Task: estimate the ωB97X-D3(BJ) result for the gas-phase oxidative addition Ir(EtCp) + CH3OH → IrH(CH3O)(EtCp).
Answer: Hirshfeld charge q_Ir in reactant 1 0.04 e, length of the oxygen–hydrogen bond that reacts in the second reactant 0.96 Å, Mayer bond order of the reacting O-H bond in the second reactant 0.98 and net atomic charge of O in the second reactant from Hirshfeld analysis -0.26 e

Q: What does PBEsol ΔSCF on r2SCAN+rVV10 geometries give for a surface Co atom (bonded to 9 Co, and to O of the adsorbate; 0.1 Å above the adsorbate-free surface's top heavy atom; one of 9 alike) beside reacted O3 (split into 3 × O (on Co)) on bare Co(0001) (coverage 1.19 per nm²) (remark: its calibration, in a metal, may not carry over; other products may be lower; about the mean of a spin-split line)?
A: The Co 2p3/2 XPS peak position on a Fermi-referenced binding-energy scale calibrated with one measured line is 778.37 eV.

Task: estimate the r2SCAN+rVV10 result for the reaction Hf(NMe2)4 → C8H23HfN4* + H* (by C-H scission; Hf(NMe2)4 = tetrakis(dimethylamido)hafnium) at a full inhibitor layer of N,N-dimethylaniline (bound by PhNMe2 → C8H10N* + ½ H2; 1.9 per nm²) on clean Ru(0001) (surface cell area 1.57 nm²) (remark: the inhibitors move aside, over an unknown barrier).
Answer: interatomic distance between the reacting carbon and hydrogen atoms at the transition state 1.75 Å, interatomic distance between the reacting hydrogen and ruthenium atoms at the transition state 1.76 Å and interatomic distance between the reacting carbon and ruthenium atoms at the transition state 2.63 Å

Q: What does PBEsol ΔSCF on r2SCAN+rVV10 geometries give for a C atom (bonded to 3 H and N; one of 2 alike) of intact adsorbed 1,3-dimethylimidazol-2-ylidene on clean Mo(110) (surface coverage 0.89 nm⁻²) (remark: its lab check passed, but had no case like this)?
A: The C 1s XPS peak position on a Fermi-referenced binding-energy scale calibrated with one measured line is 286.02 eV.

Task: estimate the optB88-vdW on rev-vdW-DF2 geometries result for an ordered monolayer of the thiol C12H10S (R-SH → RS* + ½ H2, R = biphenyl-4-yl) on bare Au(111) (3.92 molecules per nm², 2 per cell) (remark: not checked against measurements; without the metal adatoms that real thiolates bind; without the herringbone reconstruction).
Answer: energy of reaction per attached molecule starting from the unfunctionalised substrate and the gas (negative if downhill) -1.38 eV

Q: What does RPBE-D3//r2SCAN+rVV10 give for GaMe3 adsorbed on dried amorphous SiO2, with strained, exposed Si and 1.4 free OH per nm² (coverage 0.69 per nm², reacted: split into GaC2H6 (on O) and CH3 (on Si), 1 Ga-C bond opened) (remark: the same calculation in r2SCAN+rVV10 missed its lab check; one small patch, and a learned potential made the glass; the surface is metastable, as it has a lower form; other products may be lower)?
A: The E_ads for reactive adsorption from the gas phase (negative if exothermic) is -2.90 eV.

Task: estimate the ωB97M(2)//PBE0-D3(BJ) result for the gas-phase reaction Ti(iPr)(NMe2)3 → Ti(NMe2)3 + iPr.
Answer: DH_298 (bond dissociation enthalpy) 244.8 kJ/mol

Q: What does ωB97M-V//ωB97X-D3(BJ) give for gaseous Ti(iPr)(OMe)3 (name: isopropyltrimethoxotitanium) (remark: not checked against measurements)?
A: The vertical IP is 8.20 eV, the adiabatic ionization potential is 7.33 eV, the adiabatic electron affinity is 0.42 eV and the vertical detachment energy of the anion is 1.21 eV.

Task: estimate the ωB97M(2)//PBE0-D3(BJ) result for the gas-phase reaction Bi(NMe2)3 + HF → BiF(NMe2)2 + HNMe2 (remark: not checked against measurements).
Answer: ΔH_298K for the reaction -66.3 kJ/mol

Q: What does r2SCAN + defect scattering theory give for interstitial B in TiSi2 [Cmcm] (remark: not checked against measurements)?
A: The isotropic average of the dilute-limit defect resistivity per at.% is 12.1 μΩ cm per at.%, the dρ_0,a/dc (c → 0) is 6.72 μΩ cm per at.%, the specific residual resistivity along the b axis (dilute limit) is 20.7 μΩ cm per at.% and the Δρ_0,c per at.% in the dilute limit is 8.79 μΩ cm per at.%.

Q: What does r²SCAN give for an N dangling bond (back-bonded to two Si) near the nitrided SiO2/Si(001) interface (1.9 Å into the amorphous SiO2 from interface 2, total charge +1, reaction: N-H + H in a bond of the channel → bare N + H2) (remark: one path at one site in one model; the H2 is bound to the site; an end point may not be fully relaxed; more than one step, with one saddle converged; the path dips below its start; the reactants have a lower arrangement; only H's modes are counted; not checked against measurements)?
A: The change in forward barrier height due to zero-point energy, for hydrogen is -0.090 eV, the ZPE(TS) − ZPE(initial state), D isotope is -0.064 eV, the ZPE correction to the reverse activation energy (H) is -0.048 eV, the zero-point vibrational energy correction to the reverse activation barrier, deuterium isotope is -0.034 eV, the reaction ZPE change, products minus reactants, with ¹H is -0.042 eV and the zero-point energy contribution to ΔE of reaction, with deuterium is -0.030 eV.

Task: estimate the r²SCAN result for indium-doped wurtzite AlN (8.33% of cation sites) with dopants filling consecutive basal planes in turn (unstressed, Al44In4N48 simulation cell, collective (uniform) polarization switching through a layered hexagonal intermediate structure) (remark: not checked against measurements).
Answer: energy barrier to polarisation reversal, ΔE_b 282.8 meV per formula unit, energy of the switched state referenced to the as-built state, dopants staying on the same sites 0.0 meV per formula unit and spontaneous polarisation along c, taken as half the switched charge 133.0 μC/cm2

Task: estimate the r2SCAN+rVV10 result for Ti-alloyed polar Pca2₁ HfO2 with Ti on 6.25% of cation sites (-2% biaxial strain relative to the polar phase's (001) plane, lowest-energy orientation for this phase, one Hf30Ti2O64 SQS cell).
Answer: effective coordination number (ECN) of Ti 6.0, mean bond distance of Ti to its bonded neighbours 2.017 Å, effective coordination number (ECN) of Hf 6.7, mean bond distance of Hf to its bonded neighbours 2.128 Å, effective coordination number (ECN) of O 3.4 and mean bond distance of O to its bonded neighbours 2.118 Å

Task: estimate the HSE06 result for TiAl2 [I41/amd] (r2SCAN structure).
Answer: Fermi velocity averaged over the Fermi surface 5.95 ×10⁵ m/s

Task: estimate the LAK result for buckhornite (AuBiPb2Te2S3) (DFT-r2SCAN optimised structure, a_0 < c_0 < b_0) (remark: without dispersion, so weakly bound layers or chains may lie too far apart).
Answer: ballistic conductance per unit area across the (001) plane 0.00409 ×10¹⁵ S/m², ballistic conductance per unit area across the (100) plane 0.105 ×10¹⁵ S/m², ballistic conductance per unit area across the (010) plane 0.0862 ×10¹⁵ S/m², ballistic conductance per unit area across the (110) plane 0.109 ×10¹⁵ S/m², ballistic conductance per unit area across the (101) plane 0.0966 ×10¹⁵ S/m² and ballistic conductance per unit area across the (011) plane 0.0526 ×10¹⁵ S/m²

Q: What does HSE06 on r2SCAN geometries give for an O atom (bonded to 1 In and 3 Zn at 1.90 to 2.33 Å) in a-In–Ga–Zn–O with cation ratio In:Ga:Zn = 1:1:4 (quenched sample no. 3, free of defects) (remark: such values missed their lab check; a learned potential made the glass)?
A: The ¹⁷O C_Q is -1.07 MHz.

Task: estimate the r2SCAN with semicore states result for an O atom (bonded to 2 In and 1 Zn at 1.97 to 2.12 Å) in a-In–Ga–Zn–O with cation ratio In:Ga:Zn = 2:1:1 (quenched sample no. 1, free of defects) (remark: such values missed their lab check; a learned potential made the glass).
Answer: ¹⁷O C_Q 5.92 MHz

Q: What does rev-vdW-DF2 give for CH3N(CH2)NH2* → CH3N(CH)NH2* + H* on Ni(111)?
A: The C-H bond length in the transition state (breaking bond) is 1.66 Å, the rigid-slab imaginary frequency at the first-order saddle point, given as a positive number is 875 1/cm, the net atomic Bader charges summed over the adsorbate in the transition state is -0.25 e and the ZPE(TS) − ZPE(reactant state) is -0.16 eV.

Task: estimate the transition-state theory on rev-vdW-DF2 with r2SCAN+rVV10's prefactor result for an adsorbed Ru monomer on clean NiSi(010) (Miller indices referred to the Pnma cell with shortest edge b) (remark: the same calculation in r2SCAN+rVV10 missed its lab check on barriers; probably depends on the cell's size; the thin slab distorts; the surface is metastable, as it has a lower form).
Answer: adatom hop rate per path along the easy diffusion direction at 25 °C 6.3e-20 s⁻¹, adatom hop rate per path along the easy diffusion direction at 100 °C 1.7e-13 s⁻¹, adatom hop rate per path along the easy diffusion direction at 250 °C 3.5e-06 s⁻¹ and adatom hop rate per path along the easy diffusion direction at 400 °C 0.041 s⁻¹

Task: estimate the ωB97M-V/SMD//B3LYP-D4 result for the aqueous cleavage of the Ge-H bond of GeH2(SiH3)-H (a cluster model of SiGe) by F⁻ (3 further explicit waters, etchant at 1 mol/L, direct path with no adduct) (remark: this method missed its lab check; the change with temperature is unreliable; ωB97M-V's barriers for Ge and SiGe are far above those from measured etch rates).
Answer: ΔG‡(80 °C, largest rise from reactants or any earlier minimum) 188.6 kJ/mol and base-10 logarithm of the per-bond Eyring rate in s⁻¹ at 80 °C and an etchant concentration of 1 mol L⁻¹ -15.0

Task: estimate the r2SCAN+rVV10 result for TiO2 in the rutile structure with Ga on 2 of the Ti sites and 1 O site left vacant in 8 formula units (lowest-energy configuration found, (110) film epitaxially strained to MoO2, space group P1, axes of the ideal rutile cell with a ≤ b) (remark: not checked against measurements; for one orientation of the dopants; the cell is polar, so this may be a frozen ferroelectric's response; undoped rutile TiO2 comes out much too soft; includes local shifts around the defects).
Answer: P_ion (formal charges) 6.8 μC/cm2

Task: estimate the PBEsol on r2SCAN geometries result for a Cu interstitial defect (Cu_i) in ZrC (zirconium(IV) carbide) [Fm-3m, cubic] (remark: not checked against measurements).
Answer: E_sol(Cu) vs. bulk Cu 4.93 eV

Task: estimate the PBEsol on rescaled r2SCAN geometries result for a free-standing 0.8 nm diameter [110] nanowire of Ir-Al compound IrAl [Pm-3m, cubic] (16-atom Al8Ir8 repeat unit) (remark: not checked against measurements).
Answer: excess energy with respect to bulk at 0 K 1.218 eV per atom and surface excess energy based on nominal area at 0 K 2.93 J m⁻²

Q: What does LC-ωPBE-D3(BJ)/SMD//B3LYP-D4 give for HF(aq) + Zn(OH)(OSn(OH)3)(H2O)2(aq) → SnF(OH)3(aq) + Zn(OH)2(H2O)2(aq) (1 M in pure H2O, no dissociation, no explicit solvent waters) (remark: checked against only a few measurements; the continuum hydrates HF too weakly)?
A: The reaction Gibbs energy Δ_rG at 25 °C is -27.4 kJ/mol.

Q: What does PBE0-D3(BJ)//ωB97X-D3(BJ) give for gaseous TiF(NH3) (name: amminefluorotitanium) (remark: not checked against measurements; a ground state's spin is unsure)?
A: The vertical IP is 5.99 eV, the adiabatic ionization potential is 5.84 eV, the E(neutral) − E(anion) with both at the neutral equilibrium geometry is 0.47 eV and the adiabatic electron affinity is 0.51 eV.

Q: What does r2SCAN with half a core hole give for an O atom (neighbours Ga at 1.82 Å (which has 4 O), Zn at 2.02 Å (5 O), In at 2.08 Å (5 O); 2.38 Å from the defect) at an O vacancy (charge +2; the missing O was bonded to 1 In and 2 Ga; nearest metals In at 2.3 Å, Ga at 2.5 Å, Zn at 2.9 Å, Ga at 3.1 Å and Ga at 3.5 Å) in amorphous InGaZnO4 of low density (5.53 g/cm³) (1 eV broadening, energy scale calibrated to ZnO's measured peak) (remark: not checked against measurements; a learned potential made the glass)?
A: The O K-edge absorption cross section at the 1st of 2 peaks is 1.09 Mb and the cross section at the 2nd of 2 maxima in the O K-edge NEXAFS is 1.05 Mb.

Q: What does rev-vdW-DF2 give for Ta(CH3CH(CH2)CH3)(CH3)3Cl/Al3Ta(110) (Al-terminated) (remark: this method missed its lab check; some starts fell apart, so it may be short-lived)?
A: The formation energy relative to Ta(s), CH4(g), HCl(g) and H2(g) is 3.33 eV.

Q: What does HSE06 give for La on Hf's site next to interstitial H in monoclinic HfO2 [P21/c] (charge -1, spin 1/2, about C1 symmetry, nucleus: O with 4 Hf at 2.12 to 2.22 Å, 2.15 Å from the atom with the most spin) (remark: this charge is never the stable one)?
A: The isotropic hyperfine interaction with the oxygen-17 nucleus is -2.19 MHz, the axial component of the ¹⁷O hyperfine tensor, (A∥ − A_iso)/2 is -3.33 MHz, the ¹⁷O C_Q is -0.96 MHz, the quadrupole asymmetry parameter is 0.78, the Voronoi atomic spin population ρ is 0.048 electrons and the net p-electron spin within the atom's projector augmented-wave sphere is 0.007 electrons.

Task: estimate the r2SCAN+rVV10 result for perovskite-phase CaTiO3 with Sn occupying 4 of the Ti sites in 8 formula units (one SQS supercell relaxed to zero stress, P1 symmetry, pseudocubic a ≤ b ≤ c) (remark: not checked against measurements).
Answer: cell length a 3.866 Å, lattice parameter b 3.889 Å, unit-cell dimension c 3.890 Å, cell volume per formula unit 58.45 Å3, average cation–anion–cation bond angle between linked octahedra 149.8 deg and max. cell-angle deviation from 90° 1.5 deg

Task: estimate the transition-state theory on rev-vdW-DF2 on r2SCAN+rVV10 geometries result for one triplet O2 molecule in porous organosilica glass (SiCOH) with Me/Si = 2/3 (simulation cell: Si27C18O45H54) (remark: not checked against measurements; the glass is a bond-switching model; the search can miss sites where the gas takes an electron or reacts; may be far too high, as there is hardly a barrier; uncertain by an order of magnitude or more; a real film may be far more permeable; in some cells the top is approximate, as no saddle converged, or a lower path may be missing).
Answer: lg P at 25 °C (permeability P in mol/(m·s·Pa), dilute permeant, median over 5 cells) -11.2, lg P at 200 °C (permeability P in mol/(m·s·Pa), dilute permeant, median over 5 cells) -11.7 and lg P at 400 °C (permeability P in mol/(m·s·Pa), dilute permeant, median over 5 cells) -11.8

Task: estimate the RPBE//rev-vdW-DF2 result for the reaction Ta((CH3)3CN)(NH)* → Ta((CH3)3CNH)N* on N-terminated ε-TaN(10-11) (remark: this method puts whole depositions too far uphill).
Answer: ΔE_rxn (species adsorbed separately) 0.20 eV

Q: What does rev-vdW-DF2 on r2SCAN+rVV10 geometries give for isolated Re atom on a suspended pristine 1T-HfSe2 monolayer (remark: the same calculation in r2SCAN+rVV10 missed its lab check; may not be converged; a second code binds it more weakly)?
A: The E_b at the lowest-energy site, relative to the free atom (positive = bound) is 4.23 eV and the energy of the transition state for crossing the sheet, with the free atom as zero is -3.09 eV.